Simulation summary

r2SCAN gives rhombohedral Co₄Mn₂Si [#166] a D_calc of 7.71 g cm⁻³, an E_hull (compound itself excluded from the hull) of 243 meV atom⁻¹, an energy of cohesion of 4.39 eV per atom and a density of states at the Fermi level of 0.85 per eV per atom.

r²SCAN+rVV10 gives hexagonal Mo₃NaSe₃ [#176] a magnetization M of 0.00 μB per atom.

r2SCAN predicts that rhombohedral FeTi₆C₇ [#148] has a calculated E_gap of 0.00 eV.

r2SCAN predicts that orthorhombic MnCaBa₂Se₄ [#36] has a ΔEf of -1.97 eV per atom.

r2SCAN predicts that orthorhombic AuCuGe [#62] has a D_calc of 11.58 g cm⁻³, an E_hull (compound itself excluded from the hull) of 60 meV atom⁻¹, an energy of cohesion of 3.71 eV per atom and a density of states at the Fermi level of 0.29 per eV per atom.

r2SCAN gives triclinic WFrCl₇ [#1] a ΔEf of -1.26 eV per atom.

r²SCAN+U predicts that monoclinic CuMnC₂O₆ [#13] has a ΔEf of -1.55 eV per atom.

r²SCANh gives orthorhombic BeMgH₄ [#63] (remark: the crystal is unstable) a decomposition energy per H₂ released of 0.21 eV per molecule.